With PBEsol on HSE06 geometries, we obtain for Zn on the In site in c-In₂O₃ (charge 0, spin 1/2, on the In site with 6 O at a mean 2.19 Å, about C2 symmetry, nucleus: In with 6 O at 2.12 to 2.42 Å, 2.42 Å from the atom with the most spin, mean of 2 alike) (remark: a lower, rearranged state exists; the isotropic part lacks core polarization) an isotropic ¹¹⁵In hyperfine coupling a of -94.5 MHz and an axial ¹¹⁵In hyperfine coupling b (A∥ = a + 2b) of 1.84 MHz.